{"compound": "NiBaS2O8", "space_group": "R-3", "method": "GGA-PBEsol", "absorption edge at α = 10 μm⁻¹ [eV]": 3.167, "reflectivity R(λ = 589 nm) [%]": 9.312, "real part of the complex refractive index at 589 nm": 1.878, "Im(ñ) at 589 nm": 0.008, "real part of the complex refractive index at 193 nm": 2.030, "Im(ñ) at 193 nm": 0.157}
{"compound": "MgTe (magnesium telluride)", "space_group": "P42/mnm", "system": "+1% [100] uniaxial strain, lateral dimensions fixed", "method": "HSE", "absorption edge at α = 10 μm⁻¹ [eV]": 4.180, "reflectivity R(λ = 589 nm) [%]": 15.64, "real part of the complex refractive index at 589 nm": 2.308, "Im(ñ) at 589 nm": 0.000, "real part of the complex refractive index at 193 nm": 2.163, "Im(ñ) at 193 nm": 2.130}
{"compound": "Cu3AgZn2Si2Te8", "space_group": "C2", "method": "ωB97X", "absorption edge at α = 10 μm⁻¹ [eV]": 5.476, "reflectivity R(λ = 589 nm) [%]": 16.50, "real part of the complex refractive index at 589 nm": 2.368, "Im(ñ) at 589 nm": 0.000, "real part of the complex refractive index at 193 nm": 3.090, "Im(ñ) at 193 nm": 0.869}
{"compound": "PbBi2O5", "space_group": "Cmc21", "method": "r²SCAN", "absorption edge at α = 10 μm⁻¹ [eV]": 2.306, "reflectivity R(λ = 589 nm) [%]": 24.55, "real part of the complex refractive index at 589 nm": 2.936, "Im(ñ) at 589 nm": 0.271, "real part of the complex refractive index at 193 nm": 2.336, "Im(ñ) at 193 nm": 1.212}
{"compound": "SrBaAs2O6", "space_group": "Cm", "method": "HSE", "absorption edge at α = 10 μm⁻¹ [eV]": 3.111, "reflectivity R(λ = 589 nm) [%]": 13.58, "real part of the complex refractive index at 589 nm": 2.167, "Im(ñ) at 589 nm": 0.000, "real part of the complex refractive index at 193 nm": 2.069, "Im(ñ) at 193 nm": 0.460}
{"compound": "ZrBiLaBaO6", "space_group": "R3", "method": "HSE", "absorption edge at α = 10 μm⁻¹ [eV]": 5.065, "reflectivity R(λ = 589 nm) [%]": 11.88, "real part of the complex refractive index at 589 nm": 2.052, "Im(ñ) at 589 nm": 0.000, "real part of the complex refractive index at 193 nm": 2.679, "Im(ñ) at 193 nm": 0.604}
{"compound": "WV2HfO10", "space_group": "P4", "system": "at 7.5 GPa", "method": "r²SCAN", "absorption edge at α = 10 μm⁻¹ [eV]": 3.440, "reflectivity R(λ = 589 nm) [%]": 21.13, "real part of the complex refractive index at 589 nm": 2.700, "Im(ñ) at 589 nm": 0.067, "real part of the complex refractive index at 193 nm": 1.954, "Im(ñ) at 193 nm": 1.041}
{"compound": "Ca2Si3O8", "space_group": "C2/m", "method": "GGA-PBEsol", "absorption edge at α = 10 μm⁻¹ [eV]": 6.202, "reflectivity R(λ = 589 nm) [%]": 9.133, "real part of the complex refractive index at 589 nm": 1.866, "Im(ñ) at 589 nm": 0.000, "real part of the complex refractive index at 193 nm": 2.213, "Im(ñ) at 193 nm": 0.179}
{"compound": "ZrBi2Ag2O4Se2", "space_group": "I4/mmm", "system": "biaxially strained by +1.5% in the (001) plane", "method": "BEEF-vdW", "absorption edge at α = 10 μm⁻¹ [eV]": 1.589, "reflectivity R(λ = 589 nm) [%]": 35.50, "real part of the complex refractive index at 589 nm": 3.748, "real part of the complex refractive index at 193 nm": 1.613, "Im(ñ) at 193 nm": 2.069}
{"compound": "Mg2Ti2Ir2InAl", "space_group": "P-4m2", "system": "+1% biaxial strain in the (001) plane", "method": "r²SCAN", "absorption edge at α = 10 μm⁻¹ [eV]": 1.508, "reflectivity R(λ = 589 nm) [%]": 58.67, "real part of the complex refractive index at 589 nm": 5.495, "Im(ñ) at 589 nm": 3.317, "real part of the complex refractive index at 193 nm": 1.602, "Im(ñ) at 193 nm": 2.125}
{"compound": "Ag2CoMgCs2S4", "space_group": "C222", "method": "r²SCAN", "absorption edge at α = 10 μm⁻¹ [eV]": 3.290, "reflectivity R(λ = 589 nm) [%]": 16.14, "real part of the complex refractive index at 589 nm": 2.321, "Im(ñ) at 589 nm": 0.202, "real part of the complex refractive index at 193 nm": 1.876, "Im(ñ) at 193 nm": 1.376}
{"compound": "HfGeO4", "space_group": "I41/a", "system": "+1.2% biaxial strain in the (110) plane", "method": "HSE", "absorption edge at α = 10 μm⁻¹ [eV]": 6.461, "reflectivity R(λ = 589 nm) [%]": 11.04, "real part of the complex refractive index at 589 nm": 1.995, "Im(ñ) at 589 nm": 0.000, "real part of the complex refractive index at 193 nm": 2.594, "Im(ñ) at 193 nm": 0.119}
{"compound": "ScGa2B2N5", "space_group": "R3m", "method": "GGA-PBEsol", "absorption edge at α = 10 μm⁻¹ [eV]": 3.423, "reflectivity R(λ = 589 nm) [%]": 21.34, "real part of the complex refractive index at 589 nm": 2.717, "Im(ñ) at 589 nm": 0.000, "real part of the complex refractive index at 193 nm": 2.601, "Im(ñ) at 193 nm": 1.082}
{"compound": "ScSiIO6", "space_group": "P312", "method": "MS-B86bl", "absorption edge at α = 10 μm⁻¹ [eV]": 2.044, "reflectivity R(λ = 589 nm) [%]": 33.89, "real part of the complex refractive index at 589 nm": 3.682, "Im(ñ) at 589 nm": 0.599, "real part of the complex refractive index at 193 nm": 1.532, "Im(ñ) at 193 nm": 1.694}
{"compound": "ordered W0.75Mo0.25O3", "space_group": "I4mm", "system": "uniaxial [100] strain of -2.4%", "method": "HSE", "absorption edge at α = 10 μm⁻¹ [eV]": 2.814, "reflectivity R(λ = 589 nm) [%]": 17.16, "real part of the complex refractive index at 589 nm": 2.414, "real part of the complex refractive index at 193 nm": 2.102, "Im(ñ) at 193 nm": 1.431}
{"compound": "GaAlNa4F10", "space_group": "C2/m", "system": "shear strain of +1.8% between the [100] and [010] directions", "method": "GGA-PBEsol", "absorption edge at α = 10 μm⁻¹ [eV]": 6.787, "reflectivity R(λ = 589 nm) [%]": 2.566, "real part of the complex refractive index at 589 nm": 1.381, "Im(ñ) at 589 nm": 0.000, "real part of the complex refractive index at 193 nm": 1.593, "Im(ñ) at 193 nm": 0.079}